{"formula": "TiSi", "sg": "Cmmm, #65", "case": "(010) surface plane, 4.1 Å slab", "xc": "WC", "density of states within about 0.2 eV of the Fermi energy [states/eV per atom]": 0.576}
{"formula": "MoRu", "sg": "P-6m2, #187", "case": "(11-20) surface plane, 5.5 Å slab", "xc": "PBE", "density of states within about 0.2 eV of the Fermi energy [states/eV per atom]": 1.189}
{"formula": "CoPtGe2", "sg": "Pmn21", "case": "(100) surface, 7.2 Å film", "xc": "PBE", "density of states within about 0.2 eV of the Fermi energy [states/eV per atom]": 0.757}
{"formula": "C54 TiSi2", "case": "(001) surface plane, 4.3 Å slab", "xc": "revPBE", "density of states within about 0.2 eV of the Fermi energy [states/eV per atom]": 0.764}